{"formula": "intermetallic BaMg2Cu3", "sg": "No. 123", "xc": "PET-OMat-S (machine-learned potential)", "remark": "without LO-TO splitting", "maximum zone-center phonon frequency (no LO-TO splitting) [1/cm]": 263}
{"formula": "intermetallic ZrAu2Al", "sg": "No. 194", "xc": "EAM (force field)", "remark": "without LO-TO splitting", "maximum zone-center phonon frequency (no LO-TO splitting) [1/cm]": 230}
{"formula": "SiH3Br (silyl bromide)", "sg": "No. 36", "xc": "rVV10", "remark": "without LO-TO splitting", "maximum zone-center phonon frequency (no LO-TO splitting) [1/cm]": 2225}
{"formula": "Sn3PtS2Se6", "sg": "No. 10", "xc": "MACE-MPA-0+D3(BJ) (machine-learned potential)", "remark": "without LO-TO splitting", "maximum zone-center phonon frequency (no LO-TO splitting) [1/cm]": 308}
{"formula": "Be2Zn5S5Se2", "sg": "No. 160", "xc": "PET-OMat-S (machine-learned potential)", "remark": "without LO-TO splitting", "maximum zone-center phonon frequency (no LO-TO splitting) [1/cm]": 587}
{"formula": "intermetallic IrAg2CuAl4", "sg": "No. 156", "xc": "PET-OMat-S (machine-learned potential)", "remark": "without LO-TO splitting", "maximum zone-center phonon frequency (no LO-TO splitting) [1/cm]": 363}
{"formula": "Mg4MnSTe4", "sg": "I-4", "xc": "PET-OMat-S (machine-learned potential)", "remark": "without LO-TO splitting", "maximum zone-center phonon frequency (no LO-TO splitting) [1/cm]": 299}
{"formula": "intermetallic TaRh", "sg": "No. 62", "xc": "PET-MAD-S 1.6 (machine-learned potential)", "remark": "without LO-TO splitting", "maximum zone-center phonon frequency (no LO-TO splitting) [1/cm]": 218}